Calculated properties

- Sn3SiGe3C [P3m1]: DFT (LDA) density of states within about 0.4 eV of the Fermi energy 0.278 states/eV per atom
- Ti3TaNbRu5 [Pm]: AM05+SOC density of states within about 0.4 eV of the Fermi energy 0.898 states/eV per atom
- rock salt LaTe, point defect Y_La, substitution level 1/16: DFT (r2SCAN) density of states within about 0.4 eV of the Fermi energy 0.681 states/eV per atom
- fcc Mg, neutral point defect Va_Mg, 27-atom simulation cell: DFT-PBE density of states within about 0.4 eV of the Fermi energy 0.497 states/eV per atom
- ZrGa2-type TiAl2, neutral point defect O_i, 36-atom simulation cell: DFT-PBE density of states within about 0.4 eV of the Fermi energy 0.479 states/eV per atom
- WIrO4 [Cmmm], neutral H interstitial, 24-atom cell: DFT-PBE density of states within about 0.4 eV of the Fermi energy 0.272 states/eV per atom
- Co4NiPt3B4 [Amm2]: DFT-PBE (remark: doubtful: the average over energy may be far from the value at the Fermi level itself, and can even change the other way) density of states within about 0.4 eV of the Fermi energy 0.766 states/eV per atom, spin polarization near the Fermi level -39.51 %
- GeSi5C5Sn [P3m1]: GFN1-xTB (tight binding) density of states within about 0.4 eV of the Fermi energy 0.078 states/eV per atom